InScF6 (R-3) by r²SCAN → density 3.73 g/cm³, cohesive energy 4.99 eV/atom
Al5Fe2V (I4/mmm) by r²SCAN → calculated band gap 0.0 eV
K2Cu3O4 (C2/m) by r²SCAN (remark: the magnetic order is undecided) → largest atomic moment 0.42 μB, magnetisation 0.06 T, size of the spin polarisation at Fermi level 52 %, lead of parallel spins over the best other order 0.0 meV per magnetic atom
Al3Ti5Zr (P-6m2) by PBEsol → energy of formation -0.3 eV per atom